First-principles data

Compound & Symmetry & Case & Functional & Remark & Calculated band-gap energy [eV] & lab value \\
\hline
IrSF & P3m1 & 2D form, 2 layers & HSE06+D3(BJ) & - & 2.09 & - \\
KNa2Au3P2 & R-3m & - & SG4 & - & 0.17 & - \\
Cs2PdHgCl6 (100) & I4/mmm & 3.7 Å film & HSE06 hybrid DFT & - & 2.95 & - \\
CaO3 & - & (010) slab, about 9 Å thick, with S for the outermost O & GGA-PBEsol & - & 2.13 & - \\
TiRuRhZn & P4mm & - & HSE06 hybrid DFT & - & 0.00 & - \\
Sc5PdNi4 (110) & P4/mmm & 8.9 Å film & HSE06 hybrid DFT & - & 0.00 & - \\
PtCu5Zn6 (001) & Immm & 17.2 Å film & r2SCAN meta-GGA & - & 0.00 & - \\
L12 NbRu3 & Pm-3m & (311) surface, 7.0 Å film & GGA-PBEsol & - & 0.00 & bulk NbRu3 (phase not stated): band gap 0 eV (a metal, no gap) \\
Nb2W3Mo4 (0001) & P-3m1 & 16.6 Å film & r2SCAN meta-GGA & - & 0.00 & - \\
FeSbTe & Pnma & - & DFT-LDA & not the ground state & 0.00 & - \\
Co2NiCu2 (110) & I4mm & 5.2 Å film & HSE06 hybrid DFT & - & 0.00 & - \\
Cs4SrCaMg2Bi4 & I-42m & - & HSEsol & - & 1.05 & - \\